First-principles data

| formula | space group | system | functional | remark | result |
|---|---|---|---|---|---|
| Sr3Pd7Ag2 | C2/m | Ni substituting for Ag, 1 in 6 | r2SCAN+rVV10 | - | near-Fermi-level density of states (DOS, window half-width ≈ 0.4 eV) 0.405 states/eV per atom; spin polarization P close to the Fermi level -10.82 %; net spin magnetisation per cell 1.108 Bohr magnetons; maximum atom-resolved spin moment 0.862 Bohr magnetons |
| LaThPt4Si4 | C2/m | substitutional As on the Si site (AsSi) (site 2 of 2), 1 of 12 replaced | r²SCAN | - | near-Fermi-level density of states (DOS, window half-width ≈ 0.4 eV) 0.371 states/eV per atom |
| ordered Ge0.4Si0.6 | Cm | neutral missing Ge atom (VGe) (site 4 of 4), supercell size: 30 atoms, chemical potential limit: Ge-rich | AM05 | doubtful: it includes the strain energy of another functional's geometry | formation enthalpy 2.80 eV |
| Ti3MnPd4 | P4/mmm | - | PET-OMat-S (machine-learned potential) | - | ΔH_f -0.53 eV per atom |
| Rb2OsO4 | I-42m | - | r²SCAN | - | computed minimum vertical band gap 1.891 eV |
| ScIn2Al3N6 | Cm | substitutional Hg on the Al site (HgAl) (site 2 of 3), 1 of 9 replaced | HSE | doubtful: it includes the strain energy of another functional's geometry | substitution energy 7.16 eV |
| CaYPt2 | P4/mmm | neutral missing Pt atom (VPt), supercell size: 32 atoms | r²SCAN | - | mean outward NN displacement Δr around the defect -0.002 Å; displacement d_max of the most displaced host atom 0.055 Å |
| Sc2Ti2Sn2O | I4/mmm | (100) surface, 8.2 Å film | LDA | doubtful: it includes the strain energy of another functional's geometry | surface energy 1.66 J m⁻² |